{"compound": "FeF4", "space_group": "P-421m", "method": "r2SCAN+U", "E_hull (compound itself excluded from the hull) [meV atom⁻¹]": 37}
{"compound": "ScGa", "space_group": "Pm-3m", "method": "r2SCAN", "E_hull (compound itself excluded from the hull) [meV atom⁻¹]": 52}
{"compound": "ordered ThSe1.5S0.5", "space_group": "P21/m", "method": "r2SCAN+rVV10", "E_hull (compound itself excluded from the hull) [meV atom⁻¹]": 0}
{"compound": "Ho3AlS6", "space_group": "R3", "method": "r2SCAN", "E_hull (compound itself excluded from the hull) [meV atom⁻¹]": 87}